* redox couple [TiF(OH)₃(H₂O)₂] + H⁺ + e⁻ ⇌ [TiF(OH)₂(H₂O)₃] (aq): PBE0-D3(BJ)/SMD//B3LYP-D4 with no outer waters (remark: the same calculation in ωB97M-V/SMD missed its lab check; the method's mean absolute error on like measurements is 0.38 V) standard redox potential (vs. SHE) -0.45 V
* aqueous half-reaction [MoO₃Cl₂(H₂O)]²⁻ + H⁺ + e⁻ ⇌ [MoOCl₂(OH)₃]²⁻: PBE0-D3(BJ)/SMD//B3LYP-D4 with no outer waters (remark: the same calculation in ωB97M-V/SMD missed its lab check; the method's mean absolute error on like measurements is 0.38 V) standard redox potential (vs. SHE) 0.01 V
* aqueous half-reaction [As(C2O4)(OH)4]⁻ + 2 e⁻ ⇌ [AsO2(C2O4)]³⁻ + 2 H2O, ligand, in any protonation state: oxalate: PBE0-D3(BJ)/SMD//B3LYP-D4 with 12 explicit outer waters (remark: the method's mean absolute error on like measurements is 0.19 V) standard redox potential (vs. SHE) -0.07 V
* [Cu(C₆H₁₅NO₃)(H₂O)]²⁺(aq) + e⁻ ⇌ [Cu(C₆H₁₅NO₃)(H₂O)]⁺(aq), ligand, in any protonation state: triethanolamine: PBE0-D3(BJ)/SMD//B3LYP-D4 with 12 explicit outer waters (remark: the method's mean absolute error on like measurements is 0.19 V) standard redox potential (vs. SHE) -0.05 V
* aqueous [TiCl(OH)(H₂O)₄]²⁺/[TiCl(H₂O)₅]²⁺ couple with H⁺ uptake: ωB97M-V/SMD//B3LYP-D4 with 12 explicit outer waters (remark: the method's mean absolute error on like measurements is 0.19 V) standard redox potential (vs. SHE) 0.39 V
* half-cell reaction [Ni(NH₃)₂(H₂O)₄]³⁺(aq) + e⁻ ⇌ [Ni(NH₃)₂(H₂O)₄]²⁺(aq): ωB97M-V/SMD//B3LYP-D4 with 12 explicit outer waters (remark: the method's mean absolute error on like measurements is 0.19 V) standard redox potential (vs. SHE) 2.37 V
* aqueous half-reaction [Ru(NH3)2(H2O)4]⁴⁺ + e⁻ ⇌ [Ru(NH3)2(H2O)4]³⁺: r2SCAN-D4/SMD//B3LYP-D4 with no outer waters and a literature proton hydration energy (remark: the same calculation in ωB97M-V/SMD missed its lab check; the method's mean absolute error on like measurements is 0.26 V) standard redox potential (vs. SHE) 2.24 V